Compound & Space group & Theory & Result \\
\hline
TlIrCl6 & C2 & HSE06 hybrid DFT & calculated minimum direct band gap 2.29 eV; calculated E_g (with SOC) 2.06 eV; calculated SOC-corrected minimum direct gap 2.12 eV \\
C11H9N3O & P-1 & r2SCAN+rVV10 & calculated minimum direct band gap 2.74 eV \\